DFT results

a-InGaZnO (In:Ga:Zn = 10:1:1), O atom (bonded to 4 In; 3.00 Å from the defect) at an O vacancy holding two H (charge 0; as two H on metals; the missing O was bonded to 3 In; nearest metals In at 1.7 Å, In at 2.3 Å, In at 2.3 Å, In at 3.1 Å and In at 3.6 Å)
functional: DFT (r2SCAN)
remark: not checked against measurements; a learned potential made the glass; with the core hole its sign may differ
initial-state O 1s core-level binding energy shift relative to the O average in the defect-free film: 0.14 eV
defect-induced initial-state shift in the O 1s binding energy of the same atom: 0.09 eV

Ru [P6_3/mmc], P_i diffusion, in the fastest direction, along [001]
functional: r2SCAN + harmonic transition-state theory
remark: not checked against measurements; the small cell strains the interstitial, raising its energy; the small cell strains the saddle, raising its energy; most of the impurity would be trapped at vacancies, so a measured diffusivity would be lower
common logarithm of the diffusion constant in m² s⁻¹ at 100 °C: -19.0
common logarithm of the diffusion constant in m² s⁻¹ at 400 °C: -13.4
common logarithm of the diffusion constant in m² s⁻¹ at 800 °C: -10.8
Arrhenius activation energy Ea of diffusion at 400 °C: 0.93 eV
log10 D0 (D0 in m²/s, T = 400 °C): -6.4